vdW-DF-C09 predicts that TaPCl in Cm (+2% biaxial strain in the (001) plane, other dimensions held) has a DOS near E_F (about ±0.2 eV) of 0.360 states/eV per atom, a strain energy per atom of 9.371 meV atom⁻¹ and an avg. in-plane stress (+ = tension) of 3.855 GPa. PBEsol gives monoclinic Li₂GaMnSe₄ in P2/m (in the unit cell of Li₂ScMnSe₄) a DOS near E_F (about ±0.2 eV) of 0.250 states/eV per atom, a spin polarization ratio near the Fermi energy of 44.37 % and a largest local spin magnetic moment μ_spin of 3.445 Bohr magnetons. HSE06 predicts that PdPt3In4 in Im-3m (+1.5% uniaxial strain along [110]) has a DOS near E_F (about ±0.2 eV) of 0.288 states/eV per atom, a strain energy per atom of -0.597 meV atom⁻¹ and a stress along the uniaxial loading direction (positive for tension) of 0.766 GPa. r²SCAN+rVV10 gives rhombohedral Mn₅CoNi in R3m (+1% isotropic strain within the (0001) plane) a DOS near E_F (about ±0.2 eV) of 1.347 states/eV per atom, a strain energy per atom of 4.116 meV atom⁻¹ and an avg. in-plane stress (+ = tension) of 6.142 GPa. SCAN+rVV10 gives hexagonal CuZnAs in P6₃mc (-1.5% isotropic strain within the (112̄0) plane) a DOS near E_F (about ±0.2 eV) of 0.062 states/eV per atom. MS1 predicts that cubic TaNbWMo in F4̄3m (uniaxially strained by +2.25% along [001], zero transverse strain) has a DOS near E_F (about ±0.2 eV) of 0.628 states/eV per atom, a ⟨v_F⟩ of 7.544 10⁵ m/s, a strain energy per atom of 8.809 meV atom⁻¹ and a stress along the uniaxial loading direction (positive for tension) of 7.983 GPa. HSE06 predicts that trigonal Mg₂Hf₄CN in P3̄m1 has a DOS near E_F (about ±0.2 eV) of 0.314 states/eV per atom. r²SCAN predicts that hexagonal HfPdSb in P6̄2m (-0.5% isotropic strain within the (0001) plane) has a DOS near E_F (about ±0.2 eV) of 0.744 states/eV per atom, a strain energy per atom of 0.532 meV atom⁻¹ and an avg. in-plane stress (+ = tension) of -0.762 GPa. r²SCAN gives tetragonal K₂WCl₄I₂ in I4/mmm a DOS near E_F (about ±0.2 eV) of 1.072 states/eV per atom. PBEsol gives orthorhombic MnNi₃Co₂ in Amm2 a DOS near E_F (about ±0.2 eV) of 1.288 states/eV per atom, a spin polarization ratio near the Fermi energy of -11.93 % and a largest local spin magnetic moment μ_spin of 1.950 Bohr magnetons. r²SCAN+rVV10 predicts that PdCoNiSi6 in Imm2 has a DOS near E_F (about ±0.2 eV) of 0.140 states/eV per atom. PBEsol+SOC predicts that hexagonal SrZnSi in P6̄m2 has a DOS near E_F (about ±0.2 eV) of 0.378 states/eV per atom.